Calculated properties

formula & space group & system & theory & remark & result \\
\hline
Ga$_5$AlAsSb$_5$ & Pm & neutral fluorine interstitial, periodic cell with 24 atoms & r2SCAN+D3(BJ) & doubtful: the moment doesn't fit the electron count, so bands are partly filled on this k-mesh & total spin magnetic moment of the cell 0.704 μ_B; largest on-site spin moment 0.148 μ_B \\
Co$_4$Ga$_3$Ge & R3 & antimony incorporated on the germanium sublattice, 1/4 substitution & DFT-PBEsol & doubtful: two programs disagree under PBEsol & total spin magnetic moment of the cell 8.683 μ_B \\
tetragonal perovskite KNbO$_3$ & - & calcium incorporated on the potassium sublattice, Ca doping level: 25% & DFT (LDA) & doubtful & total spin magnetic moment of the cell 0.002 μ_B; largest on-site spin moment 0.000 μ_B \\
LuAlO3 & Imma & neutral Li interstitial, 40-atom cell & DFT-PBEsol & - & total spin magnetic moment of the cell 0.982 μ_B; largest on-site spin moment 0.100 μ_B \\
K$_2$TeBr$_6$ & P2$_1$/c & sulfur incorporated on the bromine sublattice (site 2 of 3), 1/24 substitution & DFT-r2SCAN & - & total spin magnetic moment of the cell 1 μ_B; largest on-site spin moment 0.251 μ_B \\
Na$_2$Mn$_3$Cl$_8$ & R-3m & selenium incorporated on the chlorine sublattice (3-fold site), 1/16 substitution & DFT-r2SCAN & - & total spin magnetic moment of the cell 29 μ_B; largest on-site spin moment 4.535 μ_B \\
ilmenite NiTiO$_3$ & R-3 & scandium incorporated on the titanium sublattice, 1/8 substitution & DFT (LDA) & not the ground state; doubtful: the moment doesn't fit the electron count, so bands are partly filled on this k-mesh & total spin magnetic moment of the cell 13.39 μ_B; largest on-site spin moment 1.416 μ_B \\
Rb2PdH4 & P42/mnm & Sb substituting for Pd, 1 in 8 & DFT-PBEsol & - & total spin magnetic moment of the cell 1 μ_B; largest on-site spin moment 0.077 μ_B \\
AgAlSnSe4 & I-4 & As substituting for Se, 1 in 20 & DFT-r2SCAN & - & total spin magnetic moment of the cell 1 μ_B; largest on-site spin moment 0.383 μ_B \\
MgTe & R-3m & neutral fluorine interstitial, periodic cell with 28 atoms & r2SCAN+rVV10 & doubtful: the moment doesn't fit the electron count, so bands are partly filled on this k-mesh & total spin magnetic moment of the cell 0.750 μ_B; largest on-site spin moment 0.080 μ_B \\
BaNbO$_3$ & P6$_3$/mmc & vanadium incorporated on the niobium sublattice, 1/8 substitution & r2SCAN+D3(BJ) & doubtful: the moment doesn't fit the electron count, so bands are partly filled on this k-mesh & total spin magnetic moment of the cell 2.327 μ_B; largest on-site spin moment 1.969 μ_B \\
LiNbO3-type ZnSnO$_3$ & R3c & niobium incorporated on the tin sublattice, Nb doping level: 25% & LDA+U & doubtful: the moment doesn't fit the electron count, so bands are partly filled on this k-mesh & total spin magnetic moment of the cell 0.844 μ_B; largest on-site spin moment 0.443 μ_B \\
ordered Mg$_{0.5}$Zn$_{0.5}$S & P-4m2 & arsenic incorporated on the sulfur sublattice, 1/16 substitution & DFT (LDA) & - & total spin magnetic moment of the cell 1 μ_B; largest on-site spin moment 0.668 μ_B \\
Li$_7$TaO$_6$ & R3 & germanium incorporated on the lithium sublattice (site 1 of 3), 1/14 substitution & PBEsol+SOC & - & total spin magnetic moment of the cell 0.974 μ_B; largest on-site spin moment 0.587 μ_B; highest atom-resolved orbital moment m$_L$ in absolute value 0.460 μ_B \\
SnGeO4 & Cmmm & Al substituting for Sn, 25% Al & BLYP & doubtful & total spin magnetic moment of the cell 0.180 μ_B; largest on-site spin moment 0.042 μ_B \\
NaNiO6I & P312 & neutral Ni interstitial, 27-atom cell & DFT-PBEsol & - & total spin magnetic moment of the cell 4 μ_B; largest on-site spin moment 0.882 μ_B \\